| crystal | symmetry | system | method | remark | surface energy [J/m2] |
|---|---|---|---|---|---|
| intermetallic NbV<sub>5</sub>In<sub>2</sub> | P-4m2, No. 115 | (211) face | r2SCAN meta-GGA | - | 2.00 |
| SrBiMnFeO<sub>6</sub> | R3, No. 146 | (2-1-13) face | r2SCAN+U | may be polar | 1.21 |
| LiBaSr<sub>2</sub>Sc<sub>2</sub>GaAs<sub>2</sub>O<sub>5</sub> | Cmme, No. 67 | (151) face | r2SCAN meta-GGA | - | 0.86 |
| cobalt silicide CoSi | Pnma, No. 62 | (101) face | r2SCAN meta-GGA | - | 2.43 |
| Sc₃MnC₄ | Immm | (001) facet | r2SCAN meta-GGA | - | 1.99 |
| Zn<sub>5</sub>Fe<sub>5</sub>GaGeS<sub>16</sub> | P1, No. 1 | (01-1) face | r2SCAN meta-GGA | - | 0.49 |
| cobalt manganese oxide Co<sub>3</sub>MnO<sub>8</sub> | Cmmm, No. 65 | (010) face | r2SCAN meta-GGA | - | 1.15 |
| neodymium manganese silicide NdMn<sub>2</sub>Si<sub>2</sub> | I4/mmm, No. 139 | (001) face | r2SCAN meta-GGA | - | 1.60 |